{"compound": "Y3Ir", "space_group": "Pnma", "system": "(100) surface, 10.7 Å film", "method": "DFT-r2SCAN", "work function Φ [eV]": 3.09}
{"compound": "Ti₄CO (110)", "space_group": "I4₁md", "system": "thickness t = 9.9 Å", "method": "r2SCAN+D3(BJ)", "work function Φ [eV]": 3.38}
{"compound": "Sc₃Rh₂Pt", "space_group": "P4/mmm", "method": "SevenNet-0 (machine-learned potential)", "formation energy [eV atom⁻¹]": -1.13}
{"compound": "stannite-type Cu₂ZnSnSe₄", "method": "r2SCAN0", "remark": "doubtful", "calculated largest gap near EF [eV]": 1.465, "expt.": "Cu2ZnSnSe4 (tetragonal, I-4): band gap 1.0 eV"}
{"compound": "WMoSe3Te", "space_group": "P-3m1", "system": "Bi substituting for Te, 1 in 8", "method": "PET-OMat-S+D3(BJ) (machine-learned potential)", "substitution energy E_sub [eV]": 1.09}
{"compound": "CrIr₃ (111)", "space_group": "Pm-3m", "system": "thickness t = 4.4 Å", "method": "DFT-PBEsol", "average nearest-neighbor distance [Å]": 2.480, "slab thickness between the outermost nuclei [Å]": 2.058, "closest atom–atom distance [Å]": 2.480}
{"compound": "ordered Zr₀.₅Ti₀.₅Au₃", "space_group": "C2/m", "method": "DFT-HSE06", "density of states within about 0.4 eV of the Fermi energy [states/eV per atom]": 0.490}
{"compound": "TaRh₂ (001)", "space_group": "Pnma", "system": "thickness t = 12.3 Å", "method": "DFT-HSE06", "remark": "doubtful: it includes the strain energy of another functional's geometry", "surface energy per unit area [J/m²]": 2.47}